DFT results

With r2SCAN+U, we obtain for Cu₄CrTeBr₆ in No. 119 a calculated density of 4.31 g/cc, a decomposition energy (negative if stable) of 100 meV/atom and a D(EF) of 0.40 per eV per atom.
With DFT (PBE), we obtain for Mg₂V₄H₁₃ in No. 10 a formation energy from the elements of -0.14 eV per atom.
Calculations on LiBePO₄ (lithium beryllium phosphate) in No. 7 with r2SCAN0 yield a computed direct gap Eg^dir of 9.79 eV, a calculated density of 2.74 g/cc and a decomposition energy (negative if stable) of 9 meV/atom.
With DFT (PBE), we obtain for BaUAu₄Si₄ in No. 123 a formation energy from the elements of -0.34 eV per atom.